lithium fluoride, +1% biaxial strain in the (111) plane, other dimensions held | PET-OMat-S (machine-learned potential) | strain energy E<sub>s</sub> 0.767 meV/atom | mean in-plane stress σ<sub>∥</sub> (positive = tensile) 1.483 GPa
LuAuGe (P63mc), +1.5% biaxial strain in the (0001) plane | PET-OMAD-S (machine-learned potential) | strain energy E<sub>s</sub> 6.408 meV/atom | mean in-plane stress σ<sub>∥</sub> (positive = tensile) 3.464 GPa
cubic SrF2 (Fm-3m), +1.5% biaxial strain in the (110) plane, other dimensions held | DFT (PBEsol) | strain energy E<sub>s</sub> 2.762 meV/atom | mean in-plane stress σ<sub>∥</sub> (positive = tensile) 2.354 GPa
ordered In<sub>0.5</sub>Al<sub>0.5</sub>P (P-4m2, No. 115), -2.4% uniaxial strain along [100] | PET-OMat-S (machine-learned potential) | strain energy E<sub>s</sub> 4.423 meV/atom | uniaxial tensile stress (negative in compression) -2.553 GPa
layered lithium cobaltate (R-3m, No. 166), -3% biaxial strain in the (10-10) plane, other dimensions held | DFT (PBEsol) | strain energy E<sub>s</sub> 18.14 meV/atom
aluminium arsenide, +1.5% biaxial strain in the (110) plane | DFT (PBE) | strain energy E<sub>s</sub> 4.588 meV/atom | mean in-plane stress σ<sub>∥</sub> (positive = tensile) 2.085 GPa
zinc-blende carborundum, +2% uniaxial strain along [001], other dimensions held | DFT (PBE) | strain energy E<sub>s</sub> 4.927 meV/atom | uniaxial tensile stress (negative in compression) 7.577 GPa
aluminium antimonide, +1.5% uniaxial strain along [110] | PBE+D3 | strain energy E<sub>s</sub> 1.574 meV/atom | uniaxial tensile stress (negative in compression) 1.142 GPa
germanium carbide (R-3m, No. 166), +2.4% biaxial strain in the (0001) plane | PBE+D3(BJ) | strain energy E<sub>s</sub> 18.02 meV/atom | mean in-plane stress σ<sub>∥</sub> (positive = tensile) 9.155 GPa
dimagnesium silicide (Fm-3m, No. 225), -1% biaxial strain in the (110) plane | PET-OMAD-S (machine-learned potential) | strain energy E<sub>s</sub> 1.580 meV/atom | mean in-plane stress σ<sub>∥</sub> (positive = tensile) -1.221 GPa
GaAlP2 (P3m1), +2% uniaxial strain along [0001] | DFT (PBE) | strain energy E<sub>s</sub> 4.094 meV/atom | uniaxial tensile stress (negative in compression) 3.107 GPa
ordered Ge<sub>0.5</sub>Si<sub>0.5</sub>C (P-4m2, No. 115), +2% biaxial strain in the (100) plane | DFT (PBE) | strain energy E<sub>s</sub> 13.20 meV/atom | mean in-plane stress σ<sub>∥</sub> (positive = tensile) 9.041 GPa
perovskite potassium tantalum oxide, +1% biaxial strain in the (001) plane | LAK | strain energy E<sub>s</sub> 3.258 meV/atom | mean in-plane stress σ<sub>∥</sub> (positive = tensile) 4.731 GPa
AlBP<sub>2</sub> (P-4m2, No. 115), -1% uniaxial strain along [100] | PET-OMAD-S (machine-learned potential) | strain energy E<sub>s</sub> 0.899 meV/atom | uniaxial tensile stress (negative in compression) -1.805 GPa
InBN<sub>2</sub> (P-4m2, No. 115), +0.5% biaxial strain in the (001) plane | DFT (PBE) | strain energy E<sub>s</sub> 0.542 meV/atom | mean in-plane stress σ<sub>∥</sub> (positive = tensile) 1.664 GPa
CdCl2-type cadmium(II) bromide, +4.5% uniaxial strain along [11-20] | r2SCAN+D3(BJ) | strain energy E<sub>s</sub> 6.466 meV/atom | uniaxial tensile stress (negative in compression) 1.620 GPa
MgZnO2 (R-3m), -1.5% biaxial strain in the (11-20) plane | DFT (PBEsol) | strain energy E<sub>s</sub> 4.941 meV/atom | mean in-plane stress σ<sub>∥</sub> (positive = tensile) -5.359 GPa
GaBP<sub>2</sub> (P3m1, No. 156), +1% biaxial strain in the (0001) plane | SevenNet-l3i5 (machine-learned potential) | strain energy E<sub>s</sub> 1.738 meV/atom | mean in-plane stress σ<sub>∥</sub> (positive = tensile) 1.711 GPa
rock-salt barium monoselenide, +1.5% biaxial strain in the (001) plane | PET-MAD-S 1.6+D3(BJ) (machine-learned potential) | strain energy E<sub>s</sub> 5.067 meV/atom | mean in-plane stress σ<sub>∥</sub> (positive = tensile) 1.427 GPa
blue gold (AuIn<sub>2</sub>), +3% biaxial strain in the (111) plane | DFT (r2SCAN) (remark: doubtful) | strain energy E<sub>s</sub> 13.16 meV/atom
rock-salt lanthanum monoselenide (Fm-3m, No. 225), +1.5% biaxial strain in the (001) plane | PET-OMat-S (machine-learned potential) | strain energy E<sub>s</sub> 6.830 meV/atom | mean in-plane stress σ<sub>∥</sub> (positive = tensile) 2.438 GPa
CsCl-type AgCd, +2.4% uniaxial strain along [111] | DFT (LDA) (remark: doubtful) | strain energy E<sub>s</sub> 4.503 meV/atom
yuanjiangite (AuSn), +1.6% biaxial strain in the (11-20) plane, other dimensions held | DFT (r2SCAN) (remark: doubtful) | strain energy E<sub>s</sub> 6.713 meV/atom
NaCl-type strontium monoselenide, -0.8% uniaxial strain along [110] | MACE-MPA-0 (machine-learned potential) | strain energy E<sub>s</sub> 0.412 meV/atom | uniaxial tensile stress (negative in compression) -0.527 GPa